Simulation summary

According to r²SCAN+rVV10, TiSi2N4 in P-3m1 has a magnetic moment of 0.00 μ_B/atom.
At the DFT (r2SCAN) level, Ba4Ca8H21F3 in P321 shows a rigidity modulus of 26 GPa and a tensile modulus of 65 GPa.
At the hybrid DFT (HSE06) level, Cu4Si in P213 shows a calculated E_gap of 0.00 eV.
Experiment gives FeB (Pnma) a work function of 3.6 eV. According to DFT (r2SCAN), a (111) slab of FeB (iron monoboride) in Cmcm has a workfunction of 5.03 eV.